At the HSE06-D3(BJ)//r2SCAN+rVV10 level, the reaction O-H* + O-AlMe2* → (O)2AlMe* + CH4 (later ligand exchange; following O-H* + AlMe3 → O-AlMe2* + CH4; the grafted Al is bonded to one O and one OH of the surface) on α-cristobalite SiO2(101) with 4.9 single silanols per nm² (1.63 nm² cell) shows a calculated thin-slab band gap including surface states before the reaction of 5.93 eV, an energy of the slab's highest occupied state with respect to vacuum prior to reaction of -7.30 eV, a lowest unoccupied energy level of the starting slab with respect to vacuum of -1.37 eV, a calculated HOMO–LUMO gap of the thin slab at the TS (including surface states) of 6.38 eV, a calculated E_gap (thin slab, incl. surface states, after reaction, any gas product removed) of 7.20 eV and an ε_HOMO of the product slab relative to the vacuum level after removal of any volatile product of -8.55 eV.